## amorphous InGaZnO4 quenched at 3 K/ps, Ga atom (bonded to 5 O at 1.89 to 1.99 Å), defect-free, quenched sample 8
r²SCAN results
remark: such values missed their lab check; a learned potential made the glass
gallium-71 quadrupolar coupling C_Q: 4.3 MHz
ηQ: 0.30